Calculated properties

compound  space group  method  result
tetragonal intermetallic CaYMg2  P4/mmm  r²SCAN  Im ε_inter at ħω = 3 eV 11; Im ε_inter at ħω = 5 eV 3.3
monoclinic nickel palladium selenide (NiPdSe4)  P2/m  r2SCAN+rVV10  ρλ product along the least favorable axis 17.3 ×10⁻¹⁶ Ω m²
BaPdInSn2  I4mm  r²SCAN  ρλ product along the least favorable axis 24.4 ×10⁻¹⁶ Ω m²
BaYF5  P-1  r²SCAN  enthalpy of formation -4.36 eV atom⁻¹
trigonal barium strontium aluminum oxide (BaSrAl4O8)  P-31m  r²SCAN  me* (∥ ab) 0.43 m_e; electron effective mass along c 0.42 m_e
Hf4C2AsTe  P-6m2  r²SCAN  average Bader charge of Hf 1.79 e; average Bader charge of C -2.25 e; average Bader charge of As -1.50 e; average Bader charge of Te -1.17 e
tetragonal TiP2 (titanium diphosphide)  I4/mcm  r²SCAN  Im ε_inter at ħω = 3 eV 15; Im ε_inter at ħω = 5 eV 16
orthorhombic intermetallic V2Rh3Cu  Cmmm  r²SCAN  volume 13.2 Å³ per atom